DFT results

## V4Co4Si3Ge [P-43m]
DFT-LDA results
conduction-band effective mass: 0.33 m_0

## LuSb2O4Cl [P4/mmm]
mBJ results
conduction-band effective mass: 0.33 m_0